DFT results

Within HSE06, a Zn substitutional in a sheet of P (1 in 32) is found to have a CBM depth below vacuum of 5.79 eV.